ordered InAl<sub>0.5</sub>Ga<sub>0.5</sub>S<sub>3</sub> (No. 146) was studied in PBE+D3(BJ), where its electron effective mass m* equals 0.10 m₀.
S1 Se1 Si1 (No. 156) (on the lattice of GeSSe) was studied in DFT (LDA), where its electron effective mass m* equals 0.36 m₀.
C1 O4 Si1 (No. 4) was studied in LDA+U, where its electron effective mass m* equals 0.74 m₀.
Within DFT-PBE, half-Heusler TiPtGe (No. 216) (+0.8% biaxial strain in the (001) plane) (remark: doubtful) is found to have an electron effective mass m* of 0.55 m₀.
Within DFT (LDA), Ca3 Cd1 Cl12 Rb4 (No. 229) (+1.5% uniaxial strain along [001], other dimensions held) is found to have an electron effective mass m* of 0.46 m₀.
Within PBEsol+U, ordered Cd<sub>0.5</sub>Zn<sub>0.5</sub>WO<sub>4</sub> (No. 3) (+1.6% biaxial strain in the (100) plane, other dimensions held) (remark: doubtful) is found to have an electron effective mass m* of 1.87 m₀.
Mg3 S1 Se2 (No. 44) was studied in DFT-PBEsol, where its electron effective mass m* equals 0.20 m₀.
ordered Cd<sub>0.5</sub>Zn<sub>0.5</sub>Te (No. 8) was studied in DFT-r2SCAN, where its electron effective mass m* equals 0.10 m₀.
Measurements on unstrained SnO2 (P42/mnm) find an electron mass of 0.3 m_e (density-of-states). Within GLLB-SC, rutile SnO2 (P42/mnm) (+1.5% biaxial strain in the (110) plane, other dimensions held) is found to have an electron effective mass m* of 0.23 m₀.
Within DFT-PBE, Mg2Zn3S4Se (R3m) is found to have an electron effective mass m* of 0.18 m₀.
N8 Si3 Zr3 (No. 174) was studied in BLYP, where its electron effective mass m* equals 0.49 m₀.
Cd1 La2 O6 Sn1 (No. 14) (+1.2% shear strain between [100] and [010]) was studied in DFT-PBEsol, where its electron effective mass m* equals 0.60 m₀.